{"compound": "PtCuAl4", "space_group": "I422", "system": "Sn substituting for Al, 1 in 16", "method": "PBEsol", "density of states within about 0.4 eV of the Fermi energy [states/eV per atom]": 0.356}
{"compound": "tetragonal SrGa4 intermetallic", "space_group": "I4/mmm, no. 139", "method": "LDA", "density of states within about 0.4 eV of the Fermi energy [states/eV per atom]": 0.246}
{"compound": "VMoN2", "space_group": "P63/mmc", "system": "Ni substituting for V, 1 in 8", "method": "PBE", "density of states within about 0.4 eV of the Fermi energy [states/eV per atom]": 0.468}
{"compound": "C14 Os2Sc", "method": "LDA", "density of states within about 0.4 eV of the Fermi energy [states/eV per atom]": 0.907}
{"compound": "rhombohedral zirconium titanium nitride (ZrTiN2)", "space_group": "R-3m, no. 166", "system": "hafnium at the zirconium position (Hf_Zr), 25% Hf substitution", "method": "PBE", "density of states within about 0.4 eV of the Fermi energy [states/eV per atom]": 0.378}
{"compound": "tetragonal lanthanum palladium germanide (LaPd2Ge2)", "space_group": "I4/mmm, no. 139", "method": "PBE", "density of states within about 0.4 eV of the Fermi energy [states/eV per atom]": 0.595}
{"compound": "trigonal TaHf2S5Se", "space_group": "P3m1, no. 156", "method": "PBE+D3(BJ)", "density of states within about 0.4 eV of the Fermi energy [states/eV per atom]": 0.246}
{"compound": "rhombohedral Ni4AgCuSn2 intermetallic", "space_group": "R-3m, no. 166", "system": "+1.6% in-plane biaxial strain, (0001)-oriented (pseudocubic {111})", "method": "PBEsol", "density of states within about 0.4 eV of the Fermi energy [states/eV per atom]": 0.601}
{"compound": "tetragonal SiGe5C2", "space_group": "P-42m, no. 111", "system": "indium at the germanium position (In_Ge) (next to 4 Ge), 1 out of 20", "method": "r2SCAN", "density of states within about 0.4 eV of the Fermi energy [states/eV per atom]": 0.179}
{"compound": "orthorhombic hafnium tantalum nitride (HfTaN2)", "space_group": "Amm2, no. 38", "method": "PBEsol", "density of states within about 0.4 eV of the Fermi energy [states/eV per atom]": 0.321}
{"compound": "orthorhombic zirconium titanium hydride (ZrTiH2)", "space_group": "Pmmm, no. 47", "system": "manganese at the titanium position (Mn_Ti), 1 out of 8", "method": "r2SCAN", "density of states within about 0.4 eV of the Fermi energy [states/eV per atom]": 0.460, "spin polarization ratio near the Fermi energy [%]": -3.49, "net spin magnetic moment per cell [μB]": 2.985, "max. atomic spin moment m_s [μB]": 3.327}
{"compound": "tetragonal titanium aluminum silicide (Ti4AlSi3)", "space_group": "I4/mmm, no. 139", "method": "PBEsol", "density of states within about 0.4 eV of the Fermi energy [states/eV per atom]": 0.625}
{"compound": "Ti2SnCN2", "space_group": "P3m1", "system": "neutral Sn-on-Ti antisite (next to 6 N), 24-atom cell", "method": "PBEsol", "density of states within about 0.4 eV of the Fermi energy [states/eV per atom]": 0.285}
{"compound": "tetragonal CSi7", "space_group": "P-4m2, no. 115", "system": "nitrogen at the carbon position (N_C), 1 out of 4", "method": "PBEsol", "density of states within about 0.4 eV of the Fermi energy [states/eV per atom]": 0.125}
{"compound": "rhombohedral In5Bi intermetallic", "space_group": "R-3m, no. 166", "system": "neutral vacant indium site (Va_In) (8-fold site), periodic cell with 24 atoms", "method": "vdW-DF-cx", "density of states within about 0.4 eV of the Fermi energy [states/eV per atom]": 0.455}
{"compound": "rhombohedral GaAl6 intermetallic", "space_group": "R-3m, no. 166", "system": "iron at the aluminum position (Fe_Al) (site 2 of 3), 1 out of 24", "method": "PBEsol", "remark": "doubtful", "density of states within about 0.4 eV of the Fermi energy [states/eV per atom]": 0.415}